formula	space group	case	functional	result
SrIn2Se4	I422	-	rMS-RPBEl	ΔH_f -0.9 eV atom⁻¹
RbBaSrO6Br	R3m	-	MACE-MPA-0 (machine-learned potential)	ΔH_f -1.3 eV atom⁻¹
Ga4AlN5	I-4m2	at 4 GPa	PET-OMat-S+D3(BJ) (machine-learned potential)	cell volume per atom 11 Å3/atom
Ba₂AuCu₂	R3̄m	-	PET-MAD-S 1.6 (machine-learned potential)	lowest Γ-point phonon frequency excluding acoustic modes (imaginary reported as negative) 33.31 cm^-1